DFT results

compound  symmetry  method  remark  result
RuPdCaGe2  I-4m2  HSE06  -  elastic modulus C33 172.5 GPa; elastic modulus C44 57.35 GPa; Poisson's ratio ν_H in the Hill approximation 0.257; longitudinal wave speed c_L in a polycrystal 5.231 km/s; aggregate shear-wave velocity V_S 2.990 km/s; Θ_D (elastic) 376.8 K
Bi2Sc3  R-3m  PBEsol  -  elastic modulus C33 99.38 GPa; elastic modulus C44 34.93 GPa; Poisson's ratio ν_H in the Hill approximation 0.294; longitudinal wave speed c_L in a polycrystal 3.525 km/s; aggregate shear-wave velocity V_S 1.904 km/s; Θ_D (elastic) 213.3 K
MgSnF6  P312  PBEsol  -  elastic modulus C33 106.8 GPa; elastic modulus C44 48.37 GPa; Poisson's ratio ν_H in the Hill approximation 0.216; longitudinal wave speed c_L in a polycrystal 4.626 km/s; aggregate shear-wave velocity V_S 2.785 km/s; Θ_D (elastic) 393.0 K
LiCaP  P-6m2  PBEsol  -  elastic modulus C33 112.7 GPa; elastic modulus C44 19.39 GPa; Poisson's ratio ν_H in the Hill approximation 0.234; longitudinal wave speed c_L in a polycrystal 6.478 km/s; aggregate shear-wave velocity V_S 3.818 km/s; Θ_D (elastic) 469.3 K
BaCaOS  P63mc  PBEsol+D3(BJ)  -  elastic modulus C33 67.08 GPa; elastic modulus C44 25.81 GPa; Poisson's ratio ν_H in the Hill approximation 0.355; longitudinal wave speed c_L in a polycrystal 4.658 km/s; aggregate shear-wave velocity V_S 2.206 km/s; Θ_D (elastic) 254.4 K
Ti4SbN2S  P-6m2  PBEsol  -  elastic modulus C33 287.4 GPa; elastic modulus C44 119.0 GPa; Poisson's ratio ν_H in the Hill approximation 0.285; longitudinal wave speed c_L in a polycrystal 6.992 km/s; aggregate shear-wave velocity V_S 3.832 km/s; Θ_D (elastic) 541.8 K
AlLa2SrN  P4/mmm  PBEsol  -  elastic modulus C33 107.2 GPa; elastic modulus C44 34.71 GPa; orientationally averaged unscreened plasma frequency 2.668 eV; free-carrier plasma energy in the ab plane 2.657 eV; free-carrier plasma energy in the c direction 2.690 eV; ρ × λ (directional average) 24.00 10⁻¹⁶ Ω m²
VTaMo2C4  R-3m  PBEsol  -  elastic modulus C33 547.2 GPa; elastic modulus C44 241.1 GPa; Poisson's ratio ν_H in the Hill approximation 0.260; longitudinal wave speed c_L in a polycrystal 7.879 km/s; aggregate shear-wave velocity V_S 4.490 km/s; Θ_D (elastic) 689.3 K
ZnHgS2  P3m1  PBEsol  -  elastic modulus C33 129.1 GPa; elastic modulus C44 19.28 GPa; Poisson's ratio ν_H in the Hill approximation 0.350; longitudinal wave speed c_L in a polycrystal 3.931 km/s; aggregate shear-wave velocity V_S 1.886 km/s; Θ_D (elastic) 224.8 K
LaScPt2Ge2  P-3m1  PBEsol  -  elastic modulus C33 161.0 GPa; elastic modulus C44 47.36 GPa; orientationally averaged unscreened plasma frequency 4.066 eV; free-carrier plasma energy in the ab plane 4.196 eV; free-carrier plasma energy in the c direction 3.791 eV; ρ × λ (directional average) 18.55 10⁻¹⁶ Ω m²
Zn3Mg2SSe4  R3m  PBE0  -  elastic modulus C33 108.5 GPa; elastic modulus C44 18.65 GPa; Poisson's ratio ν_H in the Hill approximation 0.323; longitudinal wave speed c_L in a polycrystal 4.641 km/s; aggregate shear-wave velocity V_S 2.372 km/s; Θ_D (elastic) 275.6 K
MgCd4S5  R3m  PBE0  -  elastic modulus C33 97.82 GPa; elastic modulus C44 16.63 GPa; Poisson's ratio ν_H in the Hill approximation 0.355; longitudinal wave speed c_L in a polycrystal 4.492 km/s; aggregate shear-wave velocity V_S 2.128 km/s; Θ_D (elastic) 244.2 K
HfLi2P2  P-3m1  BEEF-vdW  -  elastic modulus C33 122.3 GPa; elastic modulus C44 43.88 GPa; Poisson's ratio ν_H in the Hill approximation 0.242; longitudinal wave speed c_L in a polycrystal 5.134 km/s; aggregate shear-wave velocity V_S 2.994 km/s; Θ_D (elastic) 387.4 K
Ti2MoNi  P4/mmm  PBEsol  -  elastic modulus C33 287.0 GPa; elastic modulus C44 39.64 GPa; Poisson's ratio ν_H in the Hill approximation 0.368; longitudinal wave speed c_L in a polycrystal 5.754 km/s; aggregate shear-wave velocity V_S 2.627 km/s; Θ_D (elastic) 363.8 K
AlGa2Ta  I4/mmm  HSE06  -  elastic modulus C33 286.4 GPa; elastic modulus C44 97.98 GPa; Poisson's ratio ν_H in the Hill approximation 0.204; longitudinal wave speed c_L in a polycrystal 5.497 km/s; aggregate shear-wave velocity V_S 3.351 km/s; Θ_D (elastic) 441.4 K
AlGa2InP4  I-4  PBEsol  -  elastic modulus C33 119.2 GPa; elastic modulus C44 58.01 GPa; Poisson's ratio ν_H in the Hill approximation 0.265; hardness (Vickers, empirical estimate) 6.771 GPa; longitudinal wave speed c_L in a polycrystal 5.969 km/s; aggregate shear-wave velocity V_S 3.377 km/s
YAuZnAl2  I4mm  PBEsol  -  elastic modulus C33 148.1 GPa; elastic modulus C44 53.30 GPa; Poisson's ratio ν_H in the Hill approximation 0.304; longitudinal wave speed c_L in a polycrystal 4.714 km/s; aggregate shear-wave velocity V_S 2.503 km/s; Θ_D (elastic) 314.2 K
TiAgNaF6  P312  BEEF-vdW  -  elastic modulus C33 40.42 GPa; elastic modulus C44 8.00 GPa; Poisson's ratio ν_H in the Hill approximation 0.352; longitudinal wave speed c_L in a polycrystal 3.549 km/s; aggregate shear-wave velocity V_S 1.696 km/s; Θ_D (elastic) 226.5 K
GaInCu2S4  I-42m  PBEsol  -  elastic modulus C33 106.3 GPa; elastic modulus C44 42.98 GPa; Poisson's ratio ν_H in the Hill approximation 0.330; longitudinal wave speed c_L in a polycrystal 5.147 km/s; aggregate shear-wave velocity V_S 2.591 km/s; Θ_D (elastic) 321.6 K
Au3Cu2Ca  P6/mmm  PBEsol  -  elastic modulus C33 202.0 GPa; elastic modulus C44 44.40 GPa; orientationally averaged unscreened plasma frequency 5.598 eV; free-carrier plasma energy in the ab plane 4.657 eV; free-carrier plasma energy in the c direction 7.115 eV; ρ × λ (directional average) 13.18 10⁻¹⁶ Ω m²
Al8YSc3  P3m1  PBEsol  -  elastic modulus C33 160.8 GPa; elastic modulus C44 65.47 GPa; Poisson's ratio ν_H in the Hill approximation 0.202; longitudinal wave speed c_L in a polycrystal 7.319 km/s; aggregate shear-wave velocity V_S 4.470 km/s; Θ_D (elastic) 557.7 K
ScInCs2S4  P-3m1  PBEsol  -  elastic modulus C33 99.27 GPa; elastic modulus C44 25.04 GPa; Poisson's ratio ν_H in the Hill approximation 0.273; longitudinal wave speed c_L in a polycrystal 4.311 km/s; aggregate shear-wave velocity V_S 2.410 km/s; Θ_D (elastic) 271.4 K
SnCuBa  P6_3/mmc  PBEsol  -  elastic modulus C33 61.44 GPa; elastic modulus C44 19.60 GPa; orientationally averaged unscreened plasma frequency 4.246 eV; free-carrier plasma energy in the ab plane 5.044 eV; free-carrier plasma energy in the c direction 1.787 eV; ρ × λ (directional average) 15.38 10⁻¹⁶ Ω m²
BaCaCu2P2  P-3m1  PBEsol  -  elastic modulus C33 97.17 GPa; elastic modulus C44 44.84 GPa; Poisson's ratio ν_H in the Hill approximation 0.239; longitudinal wave speed c_L in a polycrystal 5.188 km/s; aggregate shear-wave velocity V_S 3.040 km/s; Θ_D (elastic) 369.4 K
InNb4C2S  P-6m2  PBEsol  -  elastic modulus C33 307.5 GPa; elastic modulus C44 127.0 GPa; Poisson's ratio ν_H in the Hill approximation 0.256; longitudinal wave speed c_L in a polycrystal 6.565 km/s; aggregate shear-wave velocity V_S 3.760 km/s; Θ_D (elastic) 510.9 K
Cu2Cd2SiGe  P-6m2  r2SCAN  doubtful: it relaxed to a cell whose proportions differ from the given one's by over 8%  elastic modulus C33 63.23 GPa; elastic modulus C44 0.96 GPa; Poisson's ratio ν_H in the Hill approximation 0.444
Ta6CN2  P312  HSE06  -  elastic modulus C33 549.5 GPa; elastic modulus C44 181.9 GPa; Poisson's ratio ν_H in the Hill approximation 0.264; longitudinal wave speed c_L in a polycrystal 5.847 km/s; aggregate shear-wave velocity V_S 3.313 km/s; Θ_D (elastic) 462.5 K
NiMo2  I4/mcm  PBEsol  -  elastic modulus C33 404.6 GPa; elastic modulus C44 118.0 GPa; Poisson's ratio ν_H in the Hill approximation 0.335; longitudinal wave speed c_L in a polycrystal 6.335 km/s; aggregate shear-wave velocity V_S 3.156 km/s; Θ_D (elastic) 440.3 K
MgYCu2Ga2  P-3m1  PBEsol  -  elastic modulus C33 118.5 GPa; elastic modulus C44 49.67 GPa; orientationally averaged unscreened plasma frequency 5.619 eV; free-carrier plasma energy in the ab plane 5.906 eV; free-carrier plasma energy in the c direction 4.993 eV; ρ × λ (directional average) 10.38 10⁻¹⁶ Ω m²
Zn3InAlSe5S  R3  PBEsol  -  elastic modulus C33 103.7 GPa; elastic modulus C44 21.36 GPa; highest Γ-point phonon frequency of the simulation cell 354.8 cm^-1; alloy formation enthalpy from the R3 parent compounds Zn3InAlSe6 and Zn3InAlS6 3.218 meV per atom; Poisson's ratio ν_H in the Hill approximation 0.279; longitudinal wave speed c_L in a polycrystal 3.979 km/s
AuBa2P  R3m  PBEsol  -  elastic modulus C33 46.37 GPa; elastic modulus C44 17.11 GPa; Poisson's ratio ν_H in the Hill approximation 0.296; longitudinal wave speed c_L in a polycrystal 2.827 km/s; aggregate shear-wave velocity V_S 1.523 km/s; Θ_D (elastic) 154.8 K
MgTi4SnC2  P-6m2  PBEsol  -  elastic modulus C33 219.5 GPa; elastic modulus C44 48.71 GPa; Poisson's ratio ν_H in the Hill approximation 0.248; longitudinal wave speed c_L in a polycrystal 6.589 km/s; aggregate shear-wave velocity V_S 3.812 km/s; Θ_D (elastic) 512.3 K